With DFT (r2SCAN), we obtain for trigonal CaAl2Ge2 (P-3m1) a minimum directional plasma frequency of 0.56 eV, a highest Drude plasma frequency along any direction of 1.03 eV, a plasma frequency ω_p along a of 1.03 eV, an intraband plasma frequency for b-axis polarisation of 1.03 eV, an intraband plasma frequency for c-axis polarisation of 0.56 eV and an rms Fermi velocity of 3.48 10⁵ m/s. Calculations on cubic ScHf6N8 (Fm-3m) with DFT (r2SCAN) yield a minimum directional plasma frequency of 5.43 eV, a highest Drude plasma frequency along any direction of 5.43 eV, a plasma frequency ω_p along a of 5.43 eV, an intraband plasma frequency for b-axis polarisation of 5.43 eV, an intraband plasma frequency for c-axis polarisation of 5.43 eV and an rms Fermi velocity of 10.14 10⁵ m/s. Calculations on hexagonal ScPtIn (P-62m) with r2SCAN+rVV10 yield a minimum directional plasma frequency of 3.12 eV, a highest Drude plasma frequency along any direction of 4.70 eV, a plasma frequency ω_p along a of 3.12 eV, an intraband plasma frequency for b-axis polarisation of 3.12 eV, an intraband plasma frequency for c-axis polarisation of 4.70 eV and an rms Fermi velocity of 3.63 10⁵ m/s. With DFT (r2SCAN), we obtain for monoclinic Ca2Pt6Ge (C2/m) a minimum directional plasma frequency of 2.64 eV, a highest Drude plasma frequency along any direction of 4.05 eV, a plasma frequency ω_p along a of 4.03 eV, an intraband plasma frequency for b-axis polarisation of 3.59 eV, an intraband plasma frequency for c-axis polarisation of 2.66 eV and an rms Fermi velocity of 4.97 10⁵ m/s. Calculations on Ta4BTe8 (Pbam) with r2SCAN+rVV10 yield a minimum directional plasma frequency of 0.78 eV, a highest Drude plasma frequency along any direction of 2.97 eV, a plasma frequency ω_p along a of 0.78 eV, an intraband plasma frequency for b-axis polarisation of 0.96 eV, an intraband plasma frequency for c-axis polarisation of 2.97 eV and an rms Fermi velocity of 3.65 10⁵ m/s. Calculations on orthorhombic HoTe3 (Cmcm) with r2SCAN+rVV10 yield a minimum directional plasma frequency of 0.60 eV, a highest Drude plasma frequency along any direction of 7.53 eV, a plasma frequency ω_p along a of 7.25 eV, an intraband plasma frequency for b-axis polarisation of 0.60 eV, an intraband plasma frequency for c-axis polarisation of 7.53 eV and an rms Fermi velocity of 14.79 10⁵ m/s. With DFT (r2SCAN), we obtain for tetragonal Cu5S4 (I-42m) a minimum directional plasma frequency of 3.79 eV, a highest Drude plasma frequency along any direction of 4.03 eV, a plasma frequency ω_p along a of 4.03 eV, an intraband plasma frequency for b-axis polarisation of 4.03 eV, an intraband plasma frequency for c-axis polarisation of 3.79 eV and an rms Fermi velocity of 3.90 10⁵ m/s. Calculations on tetragonal WMn2Ni9 (P4/mmm) with DFT (r2SCAN) yield a minimum directional plasma frequency of 1.03 eV, a highest Drude plasma frequency along any direction of 3.34 eV, a ρλ figure of merit of 17.6 10⁻¹⁶ Ω m², a best-axis resistivity scaling figure of merit ρ_0 × λ of 12.2 10⁻¹⁶ Ω m², a resistivity–mean free path product along the least favorable axis of 138.0 10⁻¹⁶ Ω m² and an rms Fermi velocity of 2.57 10⁵ m/s.